First-principles data

LDA predicts that GaInTl$_{2}$Se$_{4}$ [I$\bar{4}$2m, no. 121] has a lowest zone-centre optic mode frequency (negative when imaginary) of 15.93 cm⁻¹. In the lab, unstrained SnO2 (rutile, P42/mnm) shows an electronic permittivity of 3.92 (low temperature). In the lab, unstrained SnO2 (tetragonal, P42/mnm) shows a refractive index of 1.997 (293 K). PBEsol gives anatase-type SnO$_{2}$ (-4.5% biaxial strain in the (100) plane) a lowest zone-centre optic mode frequency (negative when imaginary) of 116.1 cm⁻¹, an average electronic part of the relative permittivity of 3.941 and a static refractive index n(0) averaged over directions of 1.985. PET-MAD-S 1.6 (machine-learned potential) gives a sheet of MoSe2 (-0.5% uniaxial strain along a shortest lattice vector) a lowest zone-centre optic mode frequency (negative when imaginary) of 155.5 cm⁻¹. SevenNet-0 (machine-learned potential) gives BiPtHo [P4$_{2}$/mmc, no. 131] a lowest zone-centre optic mode frequency (negative when imaginary) of 53.74 cm⁻¹.